Simulation summary

With r2SCAN-L, we obtain for Ca₂FeO₃ (No. 71) (remark: doubtful) a largest local magnetic moment (spin contribution) of 2.398 μ_B. With HSE06, we obtain for K₂MnCl₄Br₂ (No. 139) (+1.2% biaxial strain in the (001) plane) a largest local magnetic moment (spin contribution) of 3.324 μ_B, an elastic strain energy of 0.482 meV per atom and a mean in-plane normal stress in the tension-positive convention of 0.202 GPa. Calculations on Fr₂MoAgI₆ (No. 225) with mBJ yield a largest local magnetic moment (spin contribution) of 2.556 μ_B. With r2SCAN, we obtain for Mg₃Mn₃Se₄Te₂ (No. 156) (on the lattice of Mg3Zn3Se4Te2) a largest local magnetic moment (spin contribution) of 4.492 μ_B.